Calculated properties

PET-MAD-S 1.6 (machine-learned potential) run on Ge8Mo3Ti (space group Pm, no. 6) finished: formation energy per atom = -0.18 eV/atom